First-principles data

InSb-I, (1 1 0) slab, t_film = 9.2 Å / PBEsol / electron affinity (EA) 3.87 eV; vs measured: electron affinity = 4.59 eV (single crystal, (110) face, photoelectric threshold minus gap)
GeBi2Te4 (space group R-3m), two-dimensional crystal, 2-layer / rev-vdW-DF2 / electron affinity (EA) 4.42 eV
ScInSi2O7 (space group C2), neutral Sc interstitial, simulation box of 33 atoms / PBE / total spin magnetic moment of the cell 1 Bohr magnetons / maximum spin magnetic moment on a single atom 0.254 Bohr magnetons
Zn4Cd4S4Se3Te (space group Pm) / HSE06+D3(BJ) / theoretical band gap E_g 1.37 eV
CaAgP (space group P-62m), substitutional Zn on the Ag site, site fraction 1/9 / PBEsol / energy of substitution 0.71 eV
WC-type NbN, neutral interstitial O atom, 36-atom host supercell, Nb-rich regime / LAK (remark: doubtful: it includes the strain energy of another functional's geometry) / defect formation enthalpy ΔH_f 1.37 eV
wurtzite MgTe (space group P6_3mc), substitutional Bi on the Te site, -0.5% (0001) epitaxial strain, dopant fraction 1/18 / PBE+D3 (remark: doubtful: it includes the strain energy of another functional's geometry) / energy of substitution 2.72 eV
WSeTe, substitutional Bi on the W site in a sheet, site fraction 1/12 / WC / total spin magnetic moment of the cell 0.998 Bohr magnetons / maximum spin magnetic moment on a single atom 0.261 Bohr magnetons
Pt3CuAl4 (space group R3), neutral Cu vacancy, 32-atom simulation cell, with respect to the elemental phases / PBEsol / defect formation enthalpy ΔH_f 0.26 eV
CdO, (10-10) film, about 12 Å thick / vdW-DF-C09 / theoretical E_g (direct) 0.266 eV
SrPtSi (space group P2_13), (0 0 1) slab, t_film = 9.8 Å / PET-MAD-S 1.6 (machine-learned potential) / surface energy 1.15 J/m²
Fe2CoNi (space group P4/mmm) / MEAM (force field) / wavenumber of the lowest-lying optical phonon at the Brillouin zone centre (negative if imaginary) 197.2 1/cm
YVAl6 (space group I4mm), (1 0 0) slab, t_film = 8.0 Å / PBEsol / nearest-neighbor distance averaged over all atoms 2.695 Å / z_max − z_min of the slab's atomic positions 7.074 Å / minimum atomic pair distance r_min 2.573 Å
CSi3 (space group P2/m) / PBE / volume 15.1 Å^3/atom
Y3ScO6 (space group R3), substitutional Hf on the Y site (site 2 of 3), site fraction 1/9 / PBE / theoretical widest gap in the density of states around E_F 4.529 eV / theoretical energy gap between occupied and unoccupied states 0.000 eV
ordered Si1.5Ge1.5N4 (space group R-3m) / revPBE / theoretical band gap E_g 1.67 eV